Computed values

Ni6GaSn in P-6m2, hexagonal ((0001) biaxial strain, ε = +3.6%) was studied in PBE, where its strain energy per atom equals 25.34 meV atom⁻¹ and its avg. in-plane stress (+ = tension) equals 8.848 GPa.

Within PBEsol, BaPbHf2O6 in P4/mmm, tetragonal (+3.6% shear deformation between [100] and [001]) is found to have a strain energy per atom of 4.562 meV atom⁻¹ and a shear stress of 2.894 GPa.

InGa3O6 in Cm, monoclinic ((001) biaxial strain, ε = +1.5%) was studied in GFN1-xTB (tight binding), where its strain energy per atom equals 3.828 meV atom⁻¹ and its avg. in-plane stress (+ = tension) equals 3.373 GPa.

Mo4S5Se3 in P3m1, trigonal ((0001) biaxial strain, ε∥ = +2.4%, ε⊥ = 0) was studied in PBE+D3(BJ), where its strain energy per atom equals 15.71 meV atom⁻¹ and its avg. in-plane stress (+ = tension) equals 5.721 GPa.

open-framework silicon (Si24) in Cmcm, orthorhombic ((100) biaxial strain, ε = -1.5%) was studied in SevenNet-0 (machine-learned potential), where its strain energy per atom equals 3.965 meV atom⁻¹ and its avg. in-plane stress (+ = tension) equals -1.941 GPa.

Ge7C in C2/m, monoclinic ((001) biaxial strain, ε = +2.25%) was studied in PET-OMAD-S (machine-learned potential), where its strain energy per atom equals 9.787 meV atom⁻¹ and its avg. in-plane stress (+ = tension) equals 3.426 GPa.

Within MACE-MPA-0+D3(BJ) (machine-learned potential), CdGa2S4 in Fd-3m (+2.4% uniaxial strain along [001], other dimensions held) is found to have a strain energy per atom of 3.393 meV atom⁻¹ and a uniaxial tensile stress (negative in compression) of 2.202 GPa.

SnGeSi2O8 in Immm, orthorhombic (uniaxial strain ∥ [100]: -2%) was studied in CHGNet 0.3.0 (machine-learned potential), where its strain energy per atom equals 4.086 meV atom⁻¹ and its uniaxial tensile stress (negative in compression) equals -7.000 GPa.

Within PET-OMAD-S+D3(BJ) (machine-learned potential), K2Na2OI2 in I4/mmm, tetragonal ((001) biaxial strain, ε = +2.4%) is found to have a strain energy per atom of 3.629 meV atom⁻¹ and an avg. in-plane stress (+ = tension) of 0.806 GPa.

Within MACE-MPA-0 (machine-learned potential), TaNbP2 in Imm2, orthorhombic (uniaxial strain ∥ [010]: -1%) is found to have a strain energy per atom of 1.501 meV atom⁻¹ and a uniaxial tensile stress (negative in compression) of -3.124 GPa.

KLiSe in P4/nmm (+1.6% uniaxial strain along [100]) was studied in PBE+D4, where its strain energy per atom equals 0.841 meV atom⁻¹ and its uniaxial tensile stress (negative in compression) equals 0.693 GPa.

Within SevenNet-l3i5 (machine-learned potential), Mg3CdS4 in P-43m, cubic ((111) biaxial strain, ε∥ = -4.5%, ε⊥ = 0) is found to have a strain energy per atom of 41.05 meV atom⁻¹ and an avg. in-plane stress (+ = tension) of -6.725 GPa.

InGa2Al2N5 in R3m, rhombohedral (+3% strain along [1-100], no Poisson relaxation) was studied in MACE-MPA-0+D3(BJ) (machine-learned potential), where its strain energy per atom equals 10.20 meV atom⁻¹ and its uniaxial tensile stress (negative in compression) equals 9.166 GPa.

Within PET-OMat-S (machine-learned potential), BaNi2As2 in C2/m, monoclinic ((001) biaxial strain, ε = -1.6%) is found to have a strain energy per atom of 3.892 meV atom⁻¹ and an avg. in-plane stress (+ = tension) of -1.808 GPa.

Within Stillinger-Weber (force field), an isolated sheet of W3S5Se (uniaxial Δa/a0 = +0.75%, with a the shortest lattice vector) is found to have a strain energy per atom of 0.610 meV atom⁻¹ and a uniaxial membrane stress (negative in compression) of 0.903 N/m.

GaScO3 in R3c (+1.6% uniaxial strain along [11-20], other dimensions held) was studied in PBE, where its strain energy per atom equals 2.357 meV atom⁻¹ and its uniaxial tensile stress (negative in compression) equals 4.675 GPa.